{"compound": "Y2O2BrI", "space_group": "P4mm", "method": "LDA", "wavenumber of the lowest-lying optical phonon at the Brillouin zone centre (negative if imaginary) [cm^-1]": 67.20}
{"compound": "La₃Ir₇Pt₂", "space_group": "C2/m, no. 12", "system": "Hf_La center (16-fold site), sublattice concentration 1/9", "method": "PET-OMat-S (machine-learned potential)", "substitution energy [eV]": 0.12}
{"compound": "In₅N₂P₃", "space_group": "Cm, no. 8", "system": "neutral Pᵢ center, 30-site supercell, all Δμ = 0 relative to the elemental phases", "method": "r²SCAN", "ΔE_f [eV]": 2.67}
{"compound": "Mg₃Zr₂", "space_group": "R-3m, no. 166", "system": "Cd_Mg center (next to 9 Mg and 3 Zr), 16.7% Cd doping", "method": "r²SCAN", "a [Å]": 3.231, "lattice constant c [Å]": 38.40, "mean distance between the dopant and its 12 nearest neighbours [Å]": 3.171, "ΔV/V (per-atom volumes) [%]": -0.803}